DFT results

compound, system, functional, remark, change in adsorption energy from the clean surface (positive if weaker) [eV]
NH2/Ru(0001) with 1.3 EtCp nm⁻² preadsorbed, 1.59 nm² surface supercell, RPBE//rev-vdW-DF2, the same calculation in rev-vdW-DF2 missed its lab check on clean surfaces; the clean surface's cell may differ in width, -0.11
HCOO adsorbate on the Rh(111) slab with a pre-existing adlayer of 1.9 Cp rings/nm², 1.57 nm² surface supercell, r²SCAN+rVV10//rev-vdW-DF2, the same calculation in rev-vdW-DF2 missed its lab check on clean surfaces; the slab's lower magnetic state isn't used; the clean surface's cell may differ in width, -0.11
Mo(N(CH3)2)4 adsorbed on Mo(110) precovered with 9.1 O per nm², 1.75 nm² surface supercell, rev-vdW-DF2, this method missed its lab check on clean surfaces; an adsorbed state may be short-lived, 0.61
Si3H8 on Ni/Si-terminated NiSi(111) with preadsorbed Cp (1.9 nm⁻²), 1.54 nm² surface supercell, optB88-vdW//rev-vdW-DF2, the same calculation in rev-vdW-DF2 missed its lab check on clean surfaces; an adsorbed state may be short-lived; the clean surface's cell may differ in width, -0.12
cyclo[CCHCHCHCH] adsorbed on Si-terminated CoSi2(111) precovered with 2.0 Co(Cp) per nm², 1.49 nm² surface supercell, rev-vdW-DF2, this method missed its lab check on clean surfaces; the clean surface's cell may differ in width, 0.11
SiI2 adsorbed on Co/Si-terminated CoSi(100) precovered with 7.7 O per nm², 1.17 nm² cell, RPBE//rev-vdW-DF2, "the same calculation in rev-vdW-DF2 missed its lab check on clean surfaces; the surface itself rearranges; the layer rearranges into a higher form than its reference, and a lower one may exist; an adsorbed state may be short-lived; the layer has a lower arrangement that the search missed", 0.96
Ni(iPr-amd)2 adsorbed on Al/Ni-terminated NiAl(110) precovered with 2.4 CH3 per nm², "1.64 nm² cell, iPr-amd: N,N'-diisopropylacetamidinate", rev-vdW-DF2, this method missed its lab check on clean surfaces; it binds differently on the clean surface, 0.61
Ti(CH3CH(CH3)O)4 adsorbed on Si-terminated C54-TiSi2(111) precovered with 8.8 Si per nm², 1.82 nm² surface supercell, rev-vdW-DF2, this method missed its lab check on clean surfaces; the search may have missed a lower arrangement of the layer; it binds differently on the clean surface, 0.07
NH3 on Ir(111) in the presence of preadsorbed acac (3.1 ligands/nm²), "1.61 nm² cell, acac: acetylacetonate", rev-vdW-DF2, "this method missed its lab check on clean surfaces; the layer rearranges into a higher form than its reference, and a lower one may exist; the layer has a lower arrangement that the search missed; the search may have missed a lower arrangement of the layer; the clean surface's cell may differ in width", 0.47
CO on Si-terminated tetragonal MoSi2(112) with 15.7 preadsorbed Si atoms/nm², 1.65 nm² surface supercell, rev-vdW-DF2, this method missed its lab check on clean surfaces; the surface itself rearranges; the layer rearranges into a lower form than its reference; the search may have missed a lower arrangement of the layer; the layer is metastable; the clean surface's cell may differ in width, -0.26
Al(C2H5)3 adsorbed on Al-terminated RuAl(100) precovered with 2.5 acac per nm², "1.61 nm² cell, acac: acetylacetonate", r²SCAN+rVV10//rev-vdW-DF2, the same calculation in rev-vdW-DF2 missed its lab check on clean surfaces; the clean surface's cell may differ in width, 0.43
Cu(acac)2 adsorbed on Al-terminated θ-CuAl2(001) precovered with 21.9 Cu per nm², "1.83 nm² cell, acac: acetylacetonate", rev-vdW-DF2, this method missed its lab check on clean surfaces; the surface itself rearranges; the layer rearranges into a lower form than its reference; an adsorbed state may be short-lived; it may split as it lands; a bond is so stretched that an adsorbate may be little more than its pieces; the layer is metastable, 0.96